| crystal | symmetry | system | method | remark | result |
|---|---|---|---|---|---|
| CaFe₂Al₃ | Cmcm | neutral N interstitial, 24-atom cell, from the pure elements | r2SCAN | doubtful: it includes the strain energy of another functional's geometry | defect formation energy -1.36 eV |
| MgHfRh₄Zn₂ | P4/mmm | - | rSCAN | - | DOS near E_F (about ±0.4 eV) 0.373 states/eV per atom |
| In₆P₅As | Pm | - | HSE06 | - | calculated maximum bandgap in the neighbourhood of the Fermi energy 1.166 eV; calculated HOMO-LUMO gap 1.166 eV |
| NbRh₈(100) | I4/mmm | 8.1 Å film | HISS | - | calculated band gap 0.00 eV |
| Li2IrCl6 | R-3 | - | rev-vdW-DF2 | - | volume per atom 20.4 Å^3/atom |
| CrAsSe | P2₁3 | neutral Cr vacancy, 24-atom cell | r2SCAN | - | calculated maximum bandgap in the neighbourhood of the Fermi energy 0.579 eV; calculated HOMO-LUMO gap 0.579 eV |
| Ga₅Al₃P₅As₃ | P1 | neutral Ga vacancy (site 3 of 5), 32-atom cell | LDA | doubtful: the moment doesn't fit the electron count, so bands are partly filled on this k-mesh | total spin moment m_s of the cell 0.618 μ_B; max. atomic spin moment m_s 0.163 μ_B |
| YCu₃Ga₂ | P6/mmm | Sn substituting for Ga, 1 in 12 | HSE06 | - | energy of substitution 0.62 eV |
| Ca3InNSb2 | Immm | Te substituting for Sb, 1 in 10 | r2SCAN | - | unit cell dimension a 4.597 angstrom; cell parameter along the b axis 4.742 angstrom; c 16.04 angstrom; average nearest-neighbor distance at the 9-coordinate dopant site 3.355 angstrom; relative variation of the volume per atom 0.594 % |
| B₅As₃Sb₂(100) | C2 | 7.8 Å film | r²SCAN+D3(BJ) | - | E_surf 1.85 J m-2 |
| FeRuPd₆Ni₄ | C2/m | - | r2SCAN | - | total magnetic moment per atom 0.90 Bohr magnetons per atom |
| Ba₄Sn₂Bi₅ | P2/m | - | HISS | - | DOS near E_F (about ±0.4 eV) 0.345 states/eV per atom |
| Ca₂AgAl₇ | P4mm | neutral Al vacancy (site 3 of 5), 40-atom cell | HSE06 | - | DOS near E_F (about ±0.4 eV) 0.238 states/eV per atom |
| LaZnAsN | P63mc | (11-20) surface, 6.0 Å film | HSE06 | doubtful: it includes the strain energy of another functional's geometry | E_surf 0.79 J m-2 |
| wurtz-stannite Ag₂CdSiS₄ | - | Hg substituting for Cd, 1 in 4 | r2SCAN | - | energy of substitution 1.20 eV |
| Zn6Se5Te | P31m | neutral Te-on-Se antisite (site 2 of 2), 36-atom cell, from the pure elements | HSE06 | doubtful: it includes the strain energy of another functional's geometry | defect formation energy 0.79 eV |
| YRh7 | Fm-3m | Ru substituting for Rh (next to 12 Rh), 1 in 28 | r2SCAN | - | DOS near E_F (about ±0.4 eV) 0.962 states/eV per atom |
| CaLa₂Ag₃Au₃ | P-62m | - | MS-B86bl | - | DOS near E_F (about ±0.4 eV) 0.611 states/eV per atom |
| stannite Zn₂CuGaS₄ | - | - | PET-MAD-S 1.6+D3(BJ) (machine-learned potential) | - | polycrystalline shear modulus in the Voigt-Reuss-Hill approximation 32.67 GPa; modulus of elasticity (Hill average) 86.14 GPa; C11 104.3 GPa; C12 65.69 GPa; C13 66.60 GPa; C33 104.9 GPa |
| ZrSnS₄ | - | Ga substituting for Sn in a sheet, 1 in 6 | r²SCAN+D3(BJ)+SOC | doubtful: it includes the strain energy of another functional's geometry | energy of substitution 0.78 eV |
| InAl₅P₂As₄ | P1 | neutral antisite In on the Al sublattice (site 4 of 5), 24-atom cell, from the pure elements | MS0 | doubtful: it includes the strain energy of another functional's geometry | defect formation energy 0.98 eV |
| Ag₈Sb | I4/mmm | - | PBEsol | - | DOS near E_F (about ±0.2 eV) 0.277 states/eV per atom; polycrystalline shear modulus in the Voigt-Reuss-Hill approximation 26.48 GPa; modulus of elasticity (Hill average) 73.53 GPa; C11 160.6 GPa; C12 71.06 GPa; C13 98.37 GPa |
| HfTiN₂ | P-3m1 | - | PET-MAD-S 1.6 (machine-learned potential) | - | volume per atom 10.6 Å^3/atom |
| Mg₃Y₃PtCuAl | P3 | neutral Y vacancy, 27-atom cell | HSE06 | - | DOS near E_F (about ±0.4 eV) 0.594 states/eV per atom |
| ScZrZn₂ | Fm-3m | neutral antisite Zn on the Sc sublattice, 32-atom cell | r2SCAN | - | average displacement of first-nearest-neighbor atoms away from the defect site -0.011 angstrom; largest displacement of a host atom 0.116 angstrom |
| HfAs | Cmcm | (001) surface, 4.4 Å film | r²SCAN+SOC | - | E_surf 1.32 J m-2 |
| Au₂Pd₃Sn₂(100) | C2/m | 9.0 Å film | WC | - | DOS near E_F (about ±0.2 eV) 0.421 states/eV per atom |
| TaPt(101) | P4/mmm | 18.4 Å film | r2SCAN | - | work function 4.87 eV |
| Sr₃CoC₃N₃ | P6₃/m | Ir substituting for Co, 1 in 4 | HSE06 | - | unit cell dimension a 8.714 angstrom; c 5.410 angstrom; average nearest-neighbor distance at the 3-coordinate dopant site 1.879 angstrom; relative variation of the volume per atom 1.383 % |
| Sr6AgIn | C2/m | neutral Sr vacancy (13-fold site), 32-atom cell | PBEsol | - | DOS near E_F (about ±0.4 eV) 1.015 states/eV per atom |
| Hg₂SiTe₄ | I-42m | neutral Si vacancy, 35-atom cell | vdW-DF2 | - | calculated HOMO-LUMO gap 0.000 eV |
| Rb₂NaMnH₆ | P-3m1 | - | r2SCAN | - | effective mass of electrons 1.29 m₀ |